{"formula": "*MoCl₄ → *MoCl₃ + *Cl on CH₃*-precovered Mo(110), 7.1 CH₃* nm⁻²", "case": "supercell area of 1.12 nm²", "xc": "harmonic transition-state theory on optB88-vdW//rev-vdW-DF2", "remark": "the same calculation in rev-vdW-DF2 missed its lab check on clean surfaces' barriers; may be too fast, as any rise to the separated fragments isn't counted", "lg(k_fwd/s⁻¹) at 200 °C": 5.5, "lg(k_fwd/s⁻¹) at 300 °C": 6.8, "lg(k_fwd/s⁻¹) at 400 °C": 7.7, "log10 of the reactive sticking probability at 300 °C, assuming no blocking by the layer": 0.0}
{"formula": "reaction Ru(EtCp)(dmpd)* → Ru(cyclo[C(CHCH3)CHCHCHCH])(dmpd)* + H* on Ru(0001) precovered with 10.1 H per nm²", "case": "1.59 nm² cell, dmpd: 2,4-dimethylpentadienyl", "xc": "harmonic transition-state theory on r2SCAN+rVV10//rev-vdW-DF2", "remark": "the same calculation in rev-vdW-DF2 missed its lab check on clean surfaces' barriers; the search may have missed a lower arrangement of the layer; may be too fast, as any rise to the separated fragments isn't counted", "lg(k_fwd/s⁻¹) at 200 °C": 9.2, "lg(k_fwd/s⁻¹) at 300 °C": 9.8, "lg(k_fwd/s⁻¹) at 400 °C": 10.2}